Simulation summary

cubic HfPdZn2 in F-43m / PBEsol (remark: without LO-TO splitting) / top zone-centre optical mode 183 cm^-1